DFT results

compound, space group, system, functional, remark, result
InGa5Al2P8, Pm, "neutral In-on-P antisite (site 6 of 8), 32-atom cell", DFT (r2SCAN), -, mean outward shift of the defect site's first shell of neighbours 0.191 Å; largest shift of a host atom 0.222 Å
orthorhombic YSc6N7, "Immm, orthorhombic", "C at the N position (site 2 of 4), 14.3% C-doped", hybrid DFT (HSE06), -, computed gap between filled and empty levels 0.000 eV
β-W, -, "substitutional La atom (14-fold site), 1 of 32 replaced", DFT (r2SCAN), -, density of states within about 0.4 eV of the Fermi level 0.500 states/eV per atom
trigonal Ga2Al6N7P, "P3m1, trigonal", -, DFT (LDA), doubtful: it includes the strain energy of another functional's geometry, formation energy -1.30 eV per atom
orthorhombic Ti2WCo, "Cmmm, orthorhombic", -, DFT-PBEsol, -, transverse speed of sound in a polycrystal 2.619 km/s; elastic Debye temperature 362.3 K
(010) orthorhombic TaNbMoP3 surface, "Amm2, orthorhombic", 6.5 Å thick film, hybrid DFT (HSE06), "doubtful: the cells may differ in a second way, such as a distortion that only some of them made, so their differences needn't come from the stated change", work function 4.28 eV
fergusonite YTaO4, "C2/c, monoclinic", "K at the Y position, 1 of 8 replaced", optB88-vdW, doubtful: it includes the strain energy of another functional's geometry, substitution energy 10.26 eV
BiSbSeTe2, R3m, "sheet, 3 layers", rSCAN, doubtful, ionization potential 5.59 eV